Calculations on a neutral O vacancy defect (Vac_{O}) in dicalcium diborate (P21/c, No. 14) (site 4e at 0.47 0.55 0.6, O-rich) with DFT-r2SCAN yield a unrelaxed formation energy of 6.97 eV and a change of net moment of 0.0 μB.
Calculations on a neutral N vacancy defect (Vac_{N}) in Ta4C3N (Pm-3m, No. 221) (N-rich) with DFT-r2SCAN yield a unrelaxed formation energy of 1.98 eV and a change of net moment of 0.0 μB.